YPd$_3$Al$_2$ (P6/mmm) by DFT (r2SCAN) → E$_{form}$ -0.9 eV/atom
LuTaO4 (Cmcm) by DFT-PBEsol → E$_{form}$ -3.1 eV/atom
Ru$_2$Al$_3$ (I4/mmm) by DFT (r2SCAN) → E$_{form}$ -0.8 eV/atom
LiTl$_4$F$_5$ (I4/m) by SCAN+rVV10 (remark: doubtful: it includes the strain energy of another functional's geometry) → E$_{form}$ -2.1 eV/atom
W$_2$CuCS$_2$ (P3m1) by DFT (r2SCAN) → E$_{form}$ -0.2 eV/atom
CdPbSSe (P3m1) by DFT (r2SCAN) → E$_{form}$ -0.6 eV/atom
NaZr$_2$AsTe$_2$ (R$\bar{3}$m) by DFT (LDA) → E$_{form}$ -1.1 eV/atom
CaAg$_2$S$_2$ (P$\bar{3}$m1) by DFT (r2SCAN) → E$_{form}$ -1.1 eV/atom